DFT results

- trigonal Ge3Si4Sn5 in #156, substitutional As impurity at the Ge site (next to 3 Ge and 1 Sn), 1 of 9 replaced: r2SCAN (remark: doubtful) substitutional energy 0.26 eV
- trigonal Ba3O9Ru2Zn in #164, substitutional Re impurity at the Ru site, 1 of 4 replaced: r2SCAN (remark: doubtful: two programs disagree under PBEsol) avg. dopant–NN distance (6 neighbors) 1.920 Å
- monoclinic bismuth phosphide (BiP) in #10, neutral Bi-site vacancy, 32 atoms per supercell: WC near-Fermi-level density of states (DOS, window half-width ≈ 0.4 eV) 0.296 states/eV per atom
- hexagonal GeMn2(10-10) surface in #194, slab thickness = 7.1 Å: r2SCAN (remark: doubtful) workfunction 4.09 eV
- monoclinic Ge5Sn in #4, neutral interstitial Ge, in the tin-rich limit, using a cell of 24 atoms: r2SCAN E_form 2.10 eV
- tetragonal MoNb5Sn2 in #115, substitutional vanadium impurity at the Nb site (site 1 of 2), 20% V doping: PBEsol near-Fermi-level density of states (DOS, window half-width ≈ 0.4 eV) 1.050 states/eV per atom
- triclinic AsSSi in #2, sheet, 2-layer-thick film: r2SCAN+D3(BJ) m_h* (harmonic average over directions) 2.072 m0
- triclinic Al6AsPSb4 in #1, neutral antisite Sb on the As sublattice, 48-atom cell, chemical potentials of the pure elements: N12 E_form 0.63 eV
- triniobium octabromide (Nb3Br8), neutral Br-site vacancy (site 3 of 4) in a sheet, in the bromine-rich limit, using a cell of 33 atoms: PBEsol E_form 3.05 eV
- tetragonal Br2CsF2Rb(110) surface in #107, slab thickness = 11.8 Å: r2SCAN EA 3.16 eV
- Cs2BaI4 in C2/m, neutral Ba vacancy, 28-atom cell, from the pure elements: r2SCAN+D4 E_form 7.49 eV
- monoclinic ordered TiSi0.75Ge0.25 in #10, substitutional As impurity at the Si site (site 1 of 3), 16.7% As doping: HSEsol near-Fermi-level density of states (DOS, window half-width ≈ 0.4 eV) 0.391 states/eV per atom
- KCrS2 in R3m, Zn substituting for Cr, 1 in 7: PBEsol net spin magnetisation per cell 17 μ_B, maximum spin magnetic moment on a single atom 2.707 μ_B
- BaInO5Ta, (110) film, around 11 Å in thickness, indices relative to the ordered structure's axes, outermost Ba exchanged for Pb: WC IP 6.27 eV
- monoclinic Ag6Ca5Sr in #10, neutral antisite Sr on the Ca sublattice (site 2 of 3), 24-atom cell, chemical potentials of the pure elements: MACE-MPA-0 (machine-learned potential) E_form 0.12 eV
- Zr6B2CS3 in P-1, neutral H interstitial, 36-atom cell: HSE06 near-Fermi-level density of states (DOS, window half-width ≈ 0.4 eV) 0.259 states/eV per atom
- In6P2AsSb3 in Pm, Bi substituting for Sb (site 3 of 3), 1 in 6: PBEsol+D3 calculated energy of the lowest unoccupied state relative to the highest occupied state 0.000 eV
- monoclinic PbSe6Sn5 in #12, neutral interstitial Ar atom, 36 atoms per supercell: r2SCAN-L (remark: doubtful: the cells may differ in a second way, such as a distortion that only some of them made, so their differences needn't come from the stated change) calculated widest gap in the density of states around E_F 0.226 eV, calculated energy of the lowest unoccupied state relative to the highest occupied state 0.226 eV
- hexagonal AsLaPt in #194: LDA near-Fermi-level density of states (DOS, window half-width ≈ 0.4 eV) 0.369 states/eV per atom
- Mg2SiO4 in P-3m1, In substituting for Si, 25% In: optB86b-vdW net spin magnetisation per cell 0.914 μ_B, maximum spin magnetic moment on a single atom 0.207 μ_B
- cubic AuNb6Ru in #200, neutral Nb-site vacancy, 32-atom cell, chemical potentials of the pure elements: PBEsol E_form 3.10 eV
- monoclinic C2FeY2(001) surface in #12, slab thickness = 5.6 Å: PBEsol γ_surf 1.95 J/m^2
- orthorhombic CaCuO2(001) surface in #63, slab thickness = 3.8 Å: HSE12s (remark: doubtful: this k-mesh is coarse for a metal) IP 5.09 eV
- tetragonal NbSeSi in #129, sheet, 3-layer-thick film: HSE06+D3(BJ) near-Fermi-level density of states (DOS, window half-width ≈ 0.2 eV) 0.312 states/eV per atom
- orthorhombic AsGa4N2P in #38, substitutional Sb impurity at the As site, 1 of 6 replaced: HISS calculated energy of the lowest unoccupied state relative to the highest occupied state 0.101 eV
- triclinic AsGa7P3Sb3 in #1, neutral Ga-site vacancy (site 2 of 7), 42 atoms per supercell: PBEsol (remark: doubtful: it relaxed to a cell whose proportions differ from the given one's by over 8%) net spin magnetisation per cell 0.248 μ_B, maximum spin magnetic moment on a single atom 0.017 μ_B
- monoclinic Ge4Ta3Zr2(100) surface in #14, slab thickness = 13.0 Å: PBEsol near-Fermi-level density of states (DOS, window half-width ≈ 0.2 eV) 0.443 states/eV per atom
- Mg3Pd12Al in P4/mmm, neutral Mg vacancy (site 1 of 2), 32-atom cell, from the pure elements: mBEEF (remark: doubtful: it includes the strain energy of another functional's geometry) E_form 3.31 eV
- trigonal Au4Ga3Sn3 in #156, neutral Au-site vacancy (site 4 of 4), 40-atom cell, chemical potentials of the pure elements: PBEsol (remark: doubtful) E_form 0.86 eV
- tetragonal InMg2NbRh4 in #123, substitutional Ge impurity at the In site, 1 of 4 replaced: SG4 near-Fermi-level density of states (DOS, window half-width ≈ 0.4 eV) 0.395 states/eV per atom
- CdZn6O7 in C2, N substituting for O (site 1 of 4), 7.14% N: HSE06 calculated widest gap in the density of states around E_F 1.516 eV, calculated energy of the lowest unoccupied state relative to the highest occupied state 1.516 eV, net spin magnetisation per cell 1 μ_B, maximum spin magnetic moment on a single atom 0.617 μ_B
- hexagonal Rh3SiY2 in #194: optB88-vdW near-Fermi-level density of states (DOS, window half-width ≈ 0.4 eV) 0.520 states/eV per atom